Simulation summary

Within r2SCAN with HSE06 band edges, an antimony monovacancy in trigonal SnAlSbO6 [P-31c, No. 163] (remark: further charges may be stable) is found to have an E(3−/4−) - E_VBM of 3.54 eV and an E_CBM - E(3−/4−) of 0.02 eV.
An arsenic substitutional on germanium in tetragonal GeS2 [I-42d, No. 122] was studied in r2SCAN with HSE06 band edges, where its E(+/0) - E_VBM equals 1.82 eV, its E_CBM - E(+/0) equals 1.88 eV, its E(0/−) - E_VBM equals 1.98 eV and its E_CBM - E(0/−) equals 1.72 eV.
Na on Cu's site next to interstitial H in Cu2O [Pn-3m] was studied in DFT-r2SCAN, where its E(+/0) - E_VBM equals 0.05 eV.
Within DD-RSH-CAM, S vacancy in BaCuScS3 [Cmcm] (site 8f at 0 0.37 0.55) (remark: further charges may be stable) is found to have an E(2+/+) - E_VBM of 1.42 eV, an E_CBM - E(2+/+) of 0.83 eV, an E(+/0) - E_VBM of 1.73 eV and an E_CBM - E(+/0) of 0.51 eV.